{"compound": "Y5SiS4", "space_group": "I4/m", "method": "PET-OMAD-S (machine-learned potential)", "volume per atom [Å³/atom]": 21}
{"compound": "monoclinic sodium aluminum nickel oxide Na2AlNiO4", "space_group": "P2/m", "system": "at 6 GPa", "method": "r²SCAN", "remark": "not the ground state", "largest local magnetic moment (spin contribution) [μB]": 0.887}
{"compound": "ZrTiNi2Si2", "space_group": "R3m", "method": "SevenNet-0+D3(BJ) (machine-learned potential)", "volume per atom [Å³/atom]": 15}
{"compound": "413 MAX phase Ti4AlN3", "system": "+3% biaxial strain in the (10-10) plane", "method": "HSE12s", "energy relative to the unstrained structure [meV/atom]": 27.14, "mean in-plane stress σ∥ (positive = tensile) [GPa]": 12.80}
{"compound": "Hf3ZrO8", "space_group": "P-4m2", "system": "-3% biaxial strain in the (001) plane", "method": "PBEsol", "me* [m₀]": 0.99}
{"compound": "monoclinic magnesium cadmium zinc selenide Mg2CdZnSe4", "space_group": "Cm", "method": "rSCAN", "remark": "doubtful: it includes the strain energy of another functional's geometry", "enthalpy of formation [eV/atom]": -1.1}
{"compound": "CaAu5", "space_group": "P6/mmm", "method": "PBEsol", "enthalpy of formation [eV/atom]": -0.4}
{"compound": "Mg3Se2Te", "space_group": "P3m1", "method": "HSE06", "density [g/cc]": 3.471, "average nearest-neighbour interatomic distance [angstrom]": 2.606, "length of lattice vector a [angstrom]": 4.319, "lattice parameter c [angstrom]": 10.61, "mean bond length between the Mg site and its 4 nearest neighbours [angstrom]": 2.651}